Calculations on the reaction CH3O* → CH3* + O* on Mo(110) with rev-vdW-DF2 (remark: this method missed its lab check; a stray imaginary mode, so a lower structure may lie near) yield an activation barrier from the adsorbed reactant of 1.20 eV.
Calculations on the loss of one H atom from adsorbed SiH2F to the Ru(0001) surface, leaving SiHF* and H* with optB88-vdW//rev-vdW-DF2 (remark: the same calculation in rev-vdW-DF2 missed its lab check) yield an activation barrier from the adsorbed reactant of 0.01 eV.
With r2SCAN+rVV10//rev-vdW-DF2, we obtain for the reaction (CH3)2NNH2* → N(CH3)2* + NH2* on Rh(111) precovered with 6.0 N per nm² (1.01 nm² cell) (remark: the same calculation in rev-vdW-DF2 missed its lab check on clean surfaces' barriers; the layer has a lower arrangement that the search missed; the layer rearranges into a higher form than its reference, and a lower one may exist; the slab's lower magnetic state isn't used) an activation barrier from the adsorbed reactant of 0.78 eV, a reverse activation barrier from the separately adsorbed products of 1.22 eV and an energy of the transition state less that on the clean surface, both relative to the gas of 0.27 eV.